DFT results

Compound, Case, Functional, Remark, Largest free energy barrier at 25 °C measured from the reactants or any preceding minimum [kJ/mol], "log₁₀(k_TST/s⁻¹) per bond (25 °C, [etchant] = 1 M)"
aqueous-phase scission of the silicon–oxygen bond in Si(OH)3-OSiH3 (a molecular model for SiO2) by H3PO4, "6 further explicit waters, etchant at 1 mol/L, associative path", LC-ωPBE-D3(BJ)/SMD//B3LYP-D4, this method missed its lab check, 70.9, 0.4